First-principles data

the product complex of the gas-phase ligand exchange WH2(O)Cl2 + AlH3 → WH3(O)Cl + AlH2Cl (singlet) was studied in ωB97X-V, where its Al-Cl internuclear distance for the bond formed in going from reactants to products equals 2.28 Å and its Al-Cl Mayer bond order (bond formed by the reaction) equals 0.70.

Within ωB97X-D3(BJ), the transition state of the gas-phase ligand exchange CoCl2 + Al(N(CH3)2)3 → Co(N(CH3)2)Cl + Al(N(CH3)2)2Cl (quartet path) is found to have a distance between the Al and Cl atoms of the bond being made of 3.97 Å and a MBO(Al···Cl) for the bond being formed of 0.03.